When HgMgSe2 (I-42d, No. 122) (+2% strain along [001], no Poisson relaxation) is calculated with DFT-r2SCAN, the E_strain is 2.172 meV per atom and the uniaxial stress σ (positive in tension) is 1.235 GPa.